DFT results

Ta2Te2Se (Pm) by HSE06 -> theoretical band gap 0.00 eV
TaNiAl2 (P4/mmm), (110) surface, 6.0 Å film by r2SCAN -> surface energy 2.11 J/m²
MoRuRhCo (Pm), neutral Co-on-Mo antisite (site 1 of 2), 32-atom cell by r2SCAN -> mean outward shift of the defect site's first shell of neighbours -0.021 Å, largest shift of a host atom 0.048 Å
TlInF3 (I4/mmm), (100) surface, 4.3 Å film by vdW-DF2 -> ionization potential 6.55 eV
CuC2N3 (Cmcm) by MS0 -> theoretical widest gap near the Fermi level 2.488 eV, theoretical gap between filled and empty levels 2.488 eV
MgYAu2 (P4/mmm), neutral Au vacancy, 32-atom cell, from the pure elements by PBEsol -> formation energy 1.61 eV
AuSiV6 (Pm-3, cubic) by PBEsol+DMFT -> largest lasting moment of a d shell in the paramagnet 0.419 μB, largest instantaneous moment of a d shell 1.929 μB
AuPdSi2Sr (I-4m2, tetragonal) by r2SCAN -> formation energy -0.64 eV per atom
F4HLi5 (R-3m, rhombohedral), Zn_{Li} center (site 2 of 3), 1 in 20 by N12 -> theoretical widest gap near the Fermi level 3.113 eV, theoretical gap between filled and empty levels 0.000 eV
ordered Hg0.5Zn0.5Te (P2, monoclinic) by HSE06 -> theoretical widest gap near the Fermi level 0.951 eV, theoretical gap between filled and empty levels 0.951 eV
CdTe3Zn2 (C222_1, orthorhombic), Hg_{Zn} center (site 2 of 2), 1 in 8 by r2SCAN0 -> theoretical widest gap near the Fermi level 2.649 eV, theoretical gap between filled and empty levels 2.649 eV
YScIrZn, (110) film, about 10 Å thick, with Hf for the outermost Sc by r2SCAN -> work function 3.49 eV